CH3O adsorbed on Rh(211) precovered with 1.7 (EtCp) per nm², 1.78 nm² cell | r2SCAN+rVV10//rev-vdW-DF2 (remark: the same calculation in rev-vdW-DF2 missed its lab check on clean surfaces; the slab's lower magnetic state isn't used; the clean surface's cell may differ in width) | adsorption energy difference from the bare surface (positive if weaker) 0.01 eV
the reaction CH3C(O)2CHC(CH)O* → CH3C(O)2CHC(C)O* + H* on Ir(100) | harmonic transition-state theory on optB88-vdW//rev-vdW-DF2 (remark: the same calculation in rev-vdW-DF2 missed its lab check on barriers) | log10 of the rate constant of the forward reaction in s⁻¹ at 200 °C 4.4 | log10 of the rate constant of the forward reaction in s⁻¹ at 300 °C 6.0 | log10 of the rate constant of the forward reaction in s⁻¹ at 400 °C 7.1 | log10 of the backward rate constant in site⁻¹ s⁻¹ at 300 °C and unit coverages 4.7
(111) facet of MgO, hydroxylated to 13.1 bridging OH per nm², O atom (in C5H5MgO3; bonded to C and O; one of 2 alike) of the adsorbed product of the step O-Mg(C5H5)* + O3 → O-Mg(C5H5O3)* (earlier: MgCp2 binds at O-H and loses Cp as CpH), coverage 1.09 per nm² | r2SCAN on r2SCAN+rVV10 geometries (remark: the product may have lower forms; less sure, as electrons probably drifted into a level that the hole pulls down) | O Bader charge (core-hole state, incl. hole charge) -0.31 e | change in adsorbate Bader electron population from the ground state to the core-hole state (overestimates electron transfer) 0.09
the reactant complex of the gas-phase abstraction ZrF4 + GeH3 → ZrF3 + GeH3F, doublet | r2SCAN-D4//ωB97X-D3(BJ) (remark: not checked against measurements) | enthalpy relative to the separated reactants at 298 K -14.8 kJ/mol
gaseous MgCp2(OH2), name: aquabis(cyclopentadienyl)magnesium | PBE0-D3(BJ)//ωB97X-D3(BJ) (remark: not checked against measurements) | vertical IP 7.34 eV | IP_ad 7.09 eV
gallium zinc oxide (amorphous, 1 Ga per 5 Zn), Zn atom (bonded to 4 O at 1.94 to 2.11 Å), defect-free, quenched sample 6 | LAK on r2SCAN geometries (remark: such values missed their lab check; a learned potential made the glass) | QCC C_Q for Zn-67 -19.1 MHz
rs-AlN with 4.17 cation% Sr and 4.17 cation% Zr, stress-free, one quasi-random Al44Sr2Zr2N48 cell | r2SCAN+rVV10 | volume/cation 17.64 Å^3
O penetration TS at RhAl(110) (Al/Rh-terminated), 1.3 O atoms/nm², between its most stable site on the surface and that up to 2.15 Å deep | rev-vdW-DF2 | largest host-lattice atomic displacement u_max 0.80 Å | energy cost of distorting the host lattice 1.93 eV
rhombohedral lanthanum aluminate, Ni(i) center | DD-RSH-CAM (remark: a lower state may be missing; less sure for a partly filled d or f shell; r2SCAN misplaces the host's 4f levels; the carriers may be the host's own; a charge may not be stable; the host's gap may be too wide; this method missed its lab check) | transition level (+2/+4) above Ev 0.55 eV | transition level (+2/+4) below Ec 5.86 eV
Si-O hydrolysis step in acidic wet etching of SiO2 (modeled by the SiF3-OSi(OH)3 cluster) with aqueous H3O⁺, no further explicit waters, etchant at 1 mol/L, associative path | B3LYP-D4/C-PCM (remark: this method missed its lab check; with so few waters the barrier may be far off) | Gibbs free energy increase at 25 °C between the two points that define the ωB97M-V barrier 114.1 kJ/mol
clean hexagonal 4H-SiC(11-20), C atom (bonded to 3 H and O) of intact adsorbed MeOH, coverage 0.93 per nm² | r2SCAN ΔSCF on r2SCAN+rVV10 geometries (remark: not checked against measurements; at best metastable, as a reacted form is lower; less sure, as electrons probably drifted into a level that the hole pulls down) | C 1s binding energy shift relative to C bonded to 3 H and O in gas-phase methanol -0.30 eV | final-state (screening) part of the C 1s shift (relative to C bonded to 3 H and O in gaseous MeOH) -1.91 eV
the reaction Mo(Cp)* → Mo(cyclo[CCHCHCHCH])* + H* on Si-terminated Mo5Si3(110) | harmonic transition-state theory on r2SCAN+rVV10//rev-vdW-DF2 (remark: the same calculation in rev-vdW-DF2 missed its lab check on barriers) | log10 of the rate constant of the forward reaction in s⁻¹ at 200 °C -2.6 | log10 of the rate constant of the forward reaction in s⁻¹ at 300 °C 0.0 | log10 of the rate constant of the forward reaction in s⁻¹ at 400 °C 1.8 | log10 of the backward rate constant in site⁻¹ s⁻¹ at 300 °C and unit coverages 4.6